{"compound": "zincblende GeSi", "system": "beryllium on the silicon site", "method": "DFT-HSE06", "d_min(Be–Ge), q = -1 [Å]": 2.23, "displacement of Be from the lattice site in charge state -1 [Å]": 0.04, "d_min(Be–Ge), q = -2 [Å]": 2.22, "displacement of Be from the lattice site in charge state -2 [Å]": 0.07}